| crystal | space group | system | method | remark | result |
|---|---|---|---|---|---|
| monoclinic LiCuO2 | C2/m | - | r2SCAN meta-GGA | - | Fröhlich α (electrons) 1.47; electron polaron binding energy 92 meV; effective mass of the electron polaron 1.2 m_0; mean polar LO phonon energy 62 meV |
| LaInOSe2 | P4/nmm | holes | HSE06 + spin-orbit coupling | - | maximum S²σ/τ at 300 K 4.5 ×10¹⁰ W/(m K² s); maximum S²σ/τ at 600 K 14 ×10¹⁰ W/(m K² s); maximum S²σ/τ at 900 K 27 ×10¹⁰ W/(m K² s) |
| paraelectric SbSI | - | at 300 K | r2SCAN+rVV10 | - | median speed of heat-carrying phonons along the lowest-κ direction 0.88 km/s; median lifetime of heat-carrying phonons along the direction of lowest thermal conductivity 12 ps |
| tetragonal In3GaSb4 | I-42m | - | r2SCAN+rVV10 | - | one-dimensional rms displacement of In atoms at 298 K 0.123 angstrom; one-dimensional rms displacement of Ga atoms at 298 K 0.117 angstrom; one-dimensional rms displacement of Sb atoms at 298 K 0.111 angstrom |
| monoclinic BaZn(SeO3)2 | P21/c | at 300 K | r2SCAN meta-GGA | - | lattice thermal conductivity κL 0.68 W m⁻¹ K⁻¹; lattice thermal conductivity κ_pure of isotopically pure material 0.68 W m⁻¹ K⁻¹; lattice thermal conductivity of a polycrystal with 100 nm grains 0.64 W m⁻¹ K⁻¹; lattice component of thermal diffusivity 0.34 mm²/s; ρc_v 1.98 MJ/(m³ K); heat-capacity-weighted anharmonic linewidth-to-frequency ratio in percent 6.7 |
| monoclinic Ba2SiTe2S2 | P21/m | at 600 K | r2SCAN+rVV10 | - | lattice thermal conductivity κL 0.75 W m⁻¹ K⁻¹; lattice thermal conductivity κ_pure of isotopically pure material 0.75 W m⁻¹ K⁻¹; lattice thermal conductivity of a polycrystal with 100 nm grains 0.63 W m⁻¹ K⁻¹; lattice component of thermal diffusivity 0.58 mm²/s; ρc_v 1.29 MJ/(m³ K); heat-capacity-weighted anharmonic linewidth-to-frequency ratio in percent 4.9 |
| monoclinic YZrF7 | P21 | electron carriers | r2SCAN + spin-orbit coupling | - | thermoelectric power at 300 K and a carrier density of 1e+18 cm⁻³ -681 μV K⁻¹; thermoelectric power at 300 K and a carrier density of 1e+19 cm⁻³ -483 μV K⁻¹; thermoelectric power at 300 K and a carrier density of 1e+20 cm⁻³ -288 μV K⁻¹; thermoelectric power at 300 K and a carrier density of 1e+21 cm⁻³ -110 μV K⁻¹ |
| SrGe(PO4)2 | C2/c | holes | r2SCAN + spin-orbit coupling | - | thermoelectric power at 900 K and a carrier density of 1e+18 cm⁻³ 787 μV K⁻¹; thermoelectric power at 900 K and a carrier density of 1e+19 cm⁻³ 588 μV K⁻¹; thermoelectric power at 900 K and a carrier density of 1e+20 cm⁻³ 391 μV K⁻¹; thermoelectric power at 900 K and a carrier density of 1e+21 cm⁻³ 198 μV K⁻¹ |
| orthorhombic SrIn | Fdd2 | electron carriers | HSE06 + spin-orbit coupling | - | thermoelectric power at 900 K and a carrier density of 1e+18 cm⁻³ -71 μV K⁻¹; thermoelectric power at 900 K and a carrier density of 1e+19 cm⁻³ -72 μV K⁻¹; thermoelectric power at 900 K and a carrier density of 1e+20 cm⁻³ -82 μV K⁻¹; thermoelectric power at 900 K and a carrier density of 1e+21 cm⁻³ -84 μV K⁻¹ |
| orthorhombic Sr2ScAlS5 | Cmc21 | electron carriers | r2SCAN + spin-orbit coupling | - | maximum S²σ/τ at 300 K 5.0 ×10¹⁰ W/(m K² s); maximum S²σ/τ at 600 K 12 ×10¹⁰ W/(m K² s); maximum S²σ/τ at 900 K 17 ×10¹⁰ W/(m K² s) |
| monoclinic Co2(AsO4)Cl | P21/m | - | r2SCAN+U | - | one-dimensional rms displacement of Co atoms at 0 K 0.043 angstrom; one-dimensional rms displacement of As atoms at 0 K 0.035 angstrom; one-dimensional rms displacement of O atoms at 0 K 0.060 angstrom; one-dimensional rms displacement of Cl atoms at 0 K 0.053 angstrom |
| tetragonal La2MnAgAs2O2 | P-4m2 | at 600 K | r2SCAN meta-GGA | metallic, and in good metals electrons carry most of the heat; the lattice part leaves out scattering by electrons, so may be too high | grain-interior phonon thermal conductivity parallel to a at 100 nm grain size 1.8 W m⁻¹ K⁻¹; intragrain lattice thermal conductivity along b for a grain size of 100 nm 1.8 W m⁻¹ K⁻¹; single-grain lattice thermal conductivity κl (c axis, 100 nm grain) 0.45 W m⁻¹ K⁻¹ |
| cubic Tm2O3 | Ia-3 | at 600 K | r2SCAN meta-GGA | - | lattice thermal conductivity κL 6.9 W m⁻¹ K⁻¹; lattice thermal conductivity κ_pure of isotopically pure material 6.9 W m⁻¹ K⁻¹; lattice thermal conductivity of a polycrystal with 100 nm grains 4.3 W m⁻¹ K⁻¹; lattice component of thermal diffusivity 2.5 mm²/s; ρc_v 2.79 MJ/(m³ K); heat-capacity-weighted anharmonic linewidth-to-frequency ratio in percent 2.8 |
| monoclinic Gd2ZnO4 | C2/m | - | r2SCAN and HSE06 | - | highest infrared-active longitudinal optical mode frequency 740 cm^-1 |
| monoclinic WO2(SeO3) | Cc | electron carriers | HSE06 + spin-orbit coupling | - | thermoelectric power at 600 K and a carrier density of 1e+18 cm⁻³ -796 μV K⁻¹; thermoelectric power at 600 K and a carrier density of 1e+19 cm⁻³ -597 μV K⁻¹; thermoelectric power at 600 K and a carrier density of 1e+20 cm⁻³ -398 μV K⁻¹; thermoelectric power at 600 K and a carrier density of 1e+21 cm⁻³ -195 μV K⁻¹ |
| Cu2CdSnSe2S2 | Fmm2 | electrons | HSE06 + spin-orbit coupling | - | maximum S²σ/τ at 300 K 1.3 ×10¹⁰ W/(m K² s); maximum S²σ/τ at 600 K 3.7 ×10¹⁰ W/(m K² s); maximum S²σ/τ at 900 K 7.9 ×10¹⁰ W/(m K² s) |